Computed values

ScCl2 (scandium(II) chloride) (Fm-3m, cubic); GGA-PBE; formation energy -1.63 eV/atom
GaHg2AgO4 (P2/m, monoclinic); MACE-MPA-0 (machine-learned potential); formation energy -0.78 eV/atom
VCrCN (P4/mmm, tetragonal); GGA-PBEsol; formation energy -0.52 eV/atom
Pb3ZrTi2O9 (Pm); GGA-PBE (remark: doubtful: it includes the strain energy of another functional's geometry); formation energy -2.34 eV/atom
Cr2AlB2 (Cmmm); AM05 (remark: doubtful: it includes the strain energy of another functional's geometry); formation energy -0.53 eV/atom
NiIrSi2 (P4mm, tetragonal); RPBE; formation energy -0.45 eV/atom
Ni3FeLi4O8 (R-3m, rhombohedral); PBE+U; formation energy -1.62 eV/atom
Pb3Si2C3 (Amm2, orthorhombic); PET-OMAD-S (machine-learned potential) (remark: doubtful: it relaxed to a cell whose proportions differ from the given one's by over 8%); formation energy 1.07 eV/atom
IrHf2ZrSi4 (Pm, monoclinic); PET-OMat-S (machine-learned potential); formation energy -0.65 eV/atom
Pb4SiIBr3 (P-43m, cubic); LDA; formation energy -0.17 eV/atom
Ti2CsCP (P4mm, tetragonal); GGA-PBEsol; formation energy -0.44 eV/atom
PbSiCSn (P3m1); SevenNet-l3i5 (machine-learned potential); formation energy 0.60 eV/atom